First-principles data

Compound, Method, Remark, "d_min(Si–Mo), adsorbate Si to surface Mo [angstrom]", Shortest bond from adsorbate Si to surface Si [angstrom], "d_min(I–Mo), adsorbate I to surface Mo [angstrom]", Intra-adsorbate F–Si bond length [angstrom], Intra-adsorbate Si–I bond length [angstrom]
SiFI* on tetragonal MoSi₂(110) (Mo/Si termination), rev-vdW-DF2, "some starts fell apart, so it may be short-lived", 2.39, 2.70, 2.90, 1.62, 2.69